DFT results

Calculations on the transition state for diffusion of O into the Al-terminated θ-CuAl2(001) surface (the most weakly bound atom of an adsorbed layer of 5.5 O atoms/nm² (4 per cell), with the others left on the surface, between its most stable site up to 2.15 Å deep and that 2.15 to 5 Å deep) with rev-vdW-DF2 yield a signed vertical distance of O above the clean slab's top atoms of -2.52 Å, a r(O–nearest Al) of 1.84 Å, a nearest-neighbor O–O distance between this atom and the rest of the layer of 5.55 Å and a q_Bader(O) of -1.79 e.
With rev-vdW-DF2, we obtain for O at a subsurface interstitial site of Si-terminated tetragonal MoSi2(112) (the most weakly bound atom of an adsorbed layer of 9.7 O atoms/nm² (8 per cell), with the others left on the surface, most stable site up to 2.15 Å deep) (remark: the layer reconstructs the surface, and other reconstructions may be lower; a whole plane shifted sideways, so it may depend on the slab's size; metastable, as a structure with a displaced host atom lies over 1 eV lower) a signed vertical distance of O above the clean slab's top atoms of -0.08 Å, a r(O–nearest Si) of 1.67 Å, a r(O–nearest Mo) of 2.17 Å, a nearest-neighbor O–O distance between this atom and the rest of the layer of 2.55 Å and a q_Bader(O) of -1.56 e.
With rev-vdW-DF2, we obtain for atomic O on the Ru(0001) surface (the most weakly bound atom of an adsorbed layer of 15.7 O atoms/nm² (9 per cell), with the others left on the surface, most stable site) a signed vertical distance of O above the clean slab's top atoms of 1.33 Å, a r(O–nearest Ru) of 1.98 Å, a nearest-neighbor O–O distance between this atom and the rest of the layer of 2.71 Å and a q_Bader(O) of -0.71 e.
With rev-vdW-DF2, we obtain for the transition state for diffusion of O into the Ni-terminated δ-Ni2Si(100) surface (axes b < a < c, 1.9 O atoms/nm², between its most stable site up to 2.15 Å deep and that 2.15 to 4.3 Å deep) a signed vertical distance of O above the clean slab's top atoms of -3.53 Å, a r(O–nearest Si) of 1.65 Å, a r(O–nearest Ni) of 1.89 Å and a q_Bader(O) of -1.33 e.